Computed values

alpha-quartz SiO2 (P3221), C on O's site next to Ge on Si's site, charge 0, spin 1, about C1 symmetry, nucleus: O with 1 Si at 1.60 Å and 1 Ge at 1.74 Å, 2.93 Å from the atom with the most spin by HSE06 -> ¹⁷O principal hyperfine coupling constant (smallest in magnitude) -3.42 MHz, intermediate-magnitude principal value of the ¹⁷O hyperfine tensor -3.88 MHz, largest-magnitude principal value of the ¹⁷O hyperfine tensor -7.63 MHz, core contribution to the ¹⁷O Fermi contact term 0.85 MHz